Simulation summary

an O vacancy near the interface of amorphous Al2O3 on β-Ga2O3(-201), 3.1 Å into the amorphous Al2O3 from interface 1
functional: r²SCAN
remark: one site in one model; one charge is only metastable; the same calculation in HSE06 missed its lab check
E(+1/0) − EV(β-Ga2O3): 3.48 eV

V_O–H pair near the amorphous SiO2/β-Ga2O3(-201) heterointerface, depth 1.0 Å in β-Ga2O3 (from interface 1)
functional: HSE06
remark: one site in one model; one charge is only metastable; this method missed its lab check
E(0/-1) − EV(β-Ga2O3): 4.34 eV